crystal & system & method & remark & Hf 4f7/2 core-level shift with respect to the substrate line [eV] \\
\hline
hydroxylated m-HfO$_{2}$(001) at a bridging OH coverage of 7.6 nm⁻² & surface Hf atom (bonded to 6 O, and to N of the adsorbate; 1.0 Å below the adsorbate-free surface's top heavy atom; one of 2 alike) beside the adsorbed product of the step O-H* + ZrCp(NMe2)3 → O-Zr(C5H5)(NMe2)2* + HNMe2, coverage 0.95 per nm² & HSE06 ΔSCF on r²SCAN+rVV10 geometries & its lab check passed, but had no case like this; the product may have lower forms; less sure for a transition metal in a compound & 0.10 \\